* Zn at the Σ5 (210)[001] symmetric tilt grain boundary in bcc Mo, one solute atom per 0.89 nm²: RPBE (remark: only its sign in r2SCAN was checked against measurements) Rice-Wang ΔW_sep per solute, most favorable free-surface site on either side of the fracture (< 0 embrittling) -1.32 eV
* P-doped (10-13)[1-210] symmetric tilt GB in hcp Ru, one solute atom per 0.67 nm²: RPBE (remark: only its sign in r2SCAN was checked against measurements) Rice-Wang ΔW_sep per solute, most favorable free-surface site on either side of the fracture (< 0 embrittling) -1.98 eV
* fcc Cu Σ3(112)[1-10] symmetrical tilt grain boundary with Bi solute, one solute atom per 0.63 nm²: PBEsol (remark: only its sign in r2SCAN was checked against measurements) Rice-Wang ΔW_sep per solute, most favorable free-surface site on either side of the fracture (< 0 embrittling) -2.30 eV
* RuAl (CsCl prototype), Σ5 (310)[001] symmetric tilt grain boundary, interstitial B, one solute atom per 0.84 nm²: PBEsol (remark: not checked against measurements) Rice-Wang ΔW_sep per solute, no solute migration to a better surface site after cleavage (< 0 embrittling) 0.12 eV
* substitutional Mn on Co sites at the Σ11 (113)[1-10] symmetric tilt grain boundary of fluorite-type CoSi2, one solute atom per 0.94 nm²: r2SCAN (remark: not checked against measurements; the fracture surfaces are metastable; the host has moments that may be an artifact) Rice-Wang ΔW_sep per solute, most favorable free-surface site on either side of the fracture (< 0 embrittling) -0.61 eV, ΔW_sep (solute at its lowest-energy fracture-surface site) -0.10 J/m², FS segregation energy of the solute from a substitutional site in bulk CoSi2, minimum-energy site on either fracture surface (negative = bound) -1.72 eV
* Mg substitution for Al at the (101)[010] symmetric tilt GB in CuAl2 (θ phase), one solute atom per 0.92 nm²: r2SCAN (remark: not checked against measurements; a lower structure of the clean boundary exists) Rice-Wang ΔW_sep per solute, most favorable free-surface site on either side of the fracture (< 0 embrittling) -0.03 eV, ΔW_sep (solute at its lowest-energy fracture-surface site) -0.01 J/m², FS segregation energy of the solute from a substitutional site in bulk CuAl2, minimum-energy site on either fracture surface (negative = bound) -0.32 eV
* fcc Rh Σ3(112)[1-10] symmetrical tilt grain boundary with Mg solute, one solute atom per 0.71 nm²: PBEsol (remark: only its sign in r2SCAN was checked against measurements) Rice-Wang ΔW_sep per solute, no solute migration to a better surface site after cleavage (< 0 embrittling) -0.23 eV
* P substituting for Al at the Σ3 (112)[1-10] symmetric tilt grain boundary in CsCl-type NiAl, one solute atom per 0.80 nm²: PBEsol (remark: not checked against measurements) Rice-Wang ΔW_sep per solute, most favorable free-surface site on either side of the fracture (< 0 embrittling) -1.11 eV
* As substituting for Si at the (103)[010] symmetric tilt grain boundary in C11b WSi2, one solute atom per 1.00 nm²: PBEsol (remark: not checked against measurements) Rice-Wang ΔW_sep per solute, no solute migration to a better surface site after cleavage (< 0 embrittling) -1.02 eV
* interstitial F at the coincidence interface of B20 CoSi(001) with O-terminated α-quartz SiO2(0001), one solute atom per 1.54 nm², matched at 8:7 surface cells, rotated by 0°, SiO2 strained by 2.9% and 1.8%: RPBE (remark: the same calculation in r2SCAN missed its lab check; an idealized interface, with no sites tried inside the SiO2; the partner has distorted; the host has moments that may be an artifact; the interface was relaxed in a higher electronic state; the conductor would break within itself first; the fracture surfaces are metastable; the bare oxygen-rich face may have a lower form) Rice-Wang change in work of separation per solute atom, solute on the CoSi fracture surface (negative if embrittling) -1.32 eV
* manganese at the coincidence-lattice interface of iridium (111) with the titanium-terminated (111) face of TiN, one solute atom per 1.02 nm², matched at 16:13 surface cells, rotated by 13.9°, TiN strained by 0.8% and 0.8%: r2SCAN (remark: this method missed its lab check; an idealized interface, with no sites tried inside the TiN; the conductor would break within itself first) Rice-Wang change in work of separation per solute atom, solute on the TiN fracture surface (negative if embrittling) 1.41 eV, W_sep(segregated) − W_sep(clean) per unit area, solute on the TiN fracture surface 0.22 J/m²
* S in place of Sc at the Al3Sc(111) / TaN(0001) (WC-type, Ta-terminated) coincidence interface, one solute atom per 0.87 nm², matched at 1:4 surface cells, rotated by 0°, TaN strained by -1.6% and -1.6%: PBEsol (remark: the same calculation in r2SCAN missed its lab check; an idealized interface, with no sites tried inside the TaN; the conductor would break within itself first) Rice-Wang change in work of separation per solute atom, solute on the Al3Sc fracture surface (negative if embrittling) -0.20 eV